Simulation summary

The initial uptake of bis(2,4-dimethylpentadienyl)ruthenium after the inhibitor bis(dimethylamino)dimethylsilane (100 Pa; a full layer wherever it stays) on Ru(0001) (clean) vs. a-SiO₂ (4.1 OH nm⁻²) (precursor at 10 Pa) was studied in transition-state theory on optB88-vdW//r²SCAN+rVV10 (no better than guessing on published processes) (remark: r2SCAN+rVV10 missed its lab check on sticking probabilities; first steps on ideal surfaces, not a film's selectivity; one patch of a glass that a learned potential made; the slab has a lower form; this approach missed its lab check on selectivity; uptake on Ru(0001) may be too high; uptake on SiO2 is rough), where its log10 of the Ru(0001)/SiO₂ uptake rate ratio at 150 °C equals -4.1, its log10 of the Ru(0001)/SiO₂ uptake rate ratio at 250 °C equals -4.1 and its log10 of the Ru(0001)/SiO₂ uptake rate ratio at 350 °C equals -3.6.